Simulation summary

formula & symmetry & case & theory & remark & result \\
\hline
Li8Pd5H6 & I4/mmm & (001) surface & r²SCAN & - & E$_{surf}$ 0.32 J m-2 \\
Ba2 H2 Pd1 & I4/mmm & - & PBEsol & - & cell volume per atom 22.4 A^3/atom \\
O2 Pb3 Se1 & Cm & - & r²SCAN & - & volumetric mass density 7.33 g/cm³; cohesive energy E$_{c}$ 3.75 eV atom⁻¹ \\
Ac1 I1 Sn1 & C2/m & - & r2SCAN+rVV10 & - & heat of formation -1.17 eV atom⁻¹ \\
thallium in iridium at −0.5 GPa and 675 °C & - & - & LDA & positive pressure is hydrostatic tension & vacancy–solute binding energy 0.496 eV; lattice relaxation volume of the solute 5.88 Å3; hopping attempt frequency 2.12 THz; log10 of the solute diffusion coefficient in cm²/s -22.48 \\
Ba2 F12 Pb3 Tl2 & C2/m & - & r²SCAN & - & net magnetization 0.00 Bohr magnetons per atom \\
impurity atom of magnesium in the Al$_{16}$Ga$_{20}$N$_{36}$ lattice & - & - & HSE06 level and multiphonon plus radiative capture, with detailed balance & - & DLTS peak position 189 K \\
C2 La1 Ta1 & R-3m & - & r²SCAN & - & net magnetization 0.00 Bohr magnetons per atom \\
Ga2 Ge5 Rh3 & I4/mmm & - & r²SCAN & - & calculated energy gap 0.00 eV \\
Ga2 N4 Zn1 Zr1 & R3m & - & HSE06 & - & cell volume per atom 11.8 A^3/atom \\
B(CC(F)(F)F)Cl2, 100 °C & - & - & PBE-D3 & - & transition-state energy on oxide 0.11 eV; ΔE$_{rxn}$ on oxide -0.60 eV; log₁₀ S (selectivity for oxide) -4.98 \\
H3C–Si–Si–OH dimers at −2% strain & - & - & PBE & - & strain plus steric repulsion energy 0.11 eV per dimer; E$_{ion}$ 3.82 eV \\